Simulation summary

* Ta2NbN3 (space group P-6): rev-vdW-DF2 density of states N(E) averaged over approximately E_F ± 0.4 eV 0.122 states/eV per atom
* AuZnGa (space group No. 157), Cu_Au (next to 6 Ga and 3 Zn), 1/9 substitution: DFT-r2SCAN density of states N(E) averaged over approximately E_F ± 0.4 eV 0.268 states/eV per atom
* Co4Pd3 (space group No. 12), Cu_Pd (site 2 of 2), 6.67% Cu-doped: DFT-PBEsol (remark: doubtful: the average over energy may be far from the value at the Fermi level itself, and can even change the other way) density of states N(E) averaged over approximately E_F ± 0.4 eV 0.996 states/eV per atom, spin polarization P close to the Fermi level -62.01 %
* Ti5NbC3N3 (space group No. 8), Se_N (next to 2 Nb and 4 Ti), 16.7% Se-doped: DFT-r2SCAN density of states N(E) averaged over approximately E_F ± 0.4 eV 0.325 states/eV per atom
* cobalt monoaluminide (CoAl) (space group No. 12), V_Al^{0}, cell size N_atoms = 36: DFT-PBEsol density of states N(E) averaged over approximately E_F ± 0.4 eV 0.807 states/eV per atom, spin polarization P close to the Fermi level -19.52 %, net magnetic moment of the simulation cell (spin only) 8.876 μB, maximum local spin moment 0.764 μB
* ordered Zr0.5Ti0.5Se1.5Te0.5 (space group No. 6): PBE+D3(BJ) density of states N(E) averaged over approximately E_F ± 0.4 eV 0.343 states/eV per atom
* SrAl4 (space group No. 139), V_Sr^{0}, cell size N_atoms = 45: DFT-PBEsol density of states N(E) averaged over approximately E_F ± 0.4 eV 0.299 states/eV per atom
* ordered Hf0.5Ti0.5Si (space group No. 26): DFT-PBEsol density of states N(E) averaged over approximately E_F ± 0.4 eV 0.370 states/eV per atom